Computed values

r2SCAN+U+rVV10 predicts that Rb₂TlVI₆ (rubidium thallium vanadium iodide) in R3̄, No. 148 has an E_form of -1.03 eV/atom.